{"compound": "Al2 Cu1", "space_group": "I4/mcm", "system": "one He atom captured by the Cu monovacancy", "method": "r²SCAN", "remark": "not checked against measurements", "log₁₀ c_v for 50% He trapping at 100 °C (c_v in vacancies per host atom)": -9.6, "log₁₀ c_v for 50% He trapping at 400 °C (c_v in vacancies per host atom)": -6.0, "log₁₀ c_v for 50% He trapping at 800 °C (c_v in vacancies per host atom)": -4.3}
{"compound": "Ni1 Si1", "space_group": "Pnma", "system": "one He atom captured by the Si monovacancy", "method": "r²SCAN+rVV10 on rescaled r²SCAN geometries", "remark": "not checked against measurements", "log₁₀ c_v for 50% He trapping at 100 °C (c_v in vacancies per host atom)": -35.3, "log₁₀ c_v for 50% He trapping at 400 °C (c_v in vacancies per host atom)": -20.0, "log₁₀ c_v for 50% He trapping at 800 °C (c_v in vacancies per host atom)": -12.9}
{"compound": "Al3Sc", "space_group": "Pm-3m", "system": "He trapped at a vacancy of Sc", "method": "RPBE on rescaled r²SCAN geometries", "remark": "not checked against measurements", "log₁₀ c_v for 50% He trapping at 100 °C (c_v in vacancies per host atom)": -29.7, "log₁₀ c_v for 50% He trapping at 400 °C (c_v in vacancies per host atom)": -16.9, "log₁₀ c_v for 50% He trapping at 800 °C (c_v in vacancies per host atom)": -11.0}
{"compound": "Al1 Ru1", "space_group": "Pm-3m", "system": "one He atom captured by the Ru monovacancy", "method": "RPBE on rescaled r²SCAN geometries", "remark": "not checked against measurements", "log₁₀ c_v for 50% He trapping at 100 °C (c_v in vacancies per host atom)": -42.2, "log₁₀ c_v for 50% He trapping at 400 °C (c_v in vacancies per host atom)": -23.4, "log₁₀ c_v for 50% He trapping at 800 °C (c_v in vacancies per host atom)": -14.6}